Compound	Case	Functional	Remark	Core-level Ru 3d5/2 binding energy (from the Fermi level, calibrated to one measured line) [eV]	Core-level Ru 3d5/2 binding-energy shift (relative to the substrate's own line) [eV]
pristine Ru(0001)	surface Ru atom (bonded to 9 Ru, and to Hf of the adsorbate; level with the adsorbate-free surface's top heavy atom) beside the adsorbed product of the step HfCl4 → HfCl3* + Cl*, 0.99 nm⁻² coverage	PBEsol ΔSCF on r2SCAN+rVV10 geometries	its lab check passed, but had no case like this; the product may have lower forms	279.58	-0.41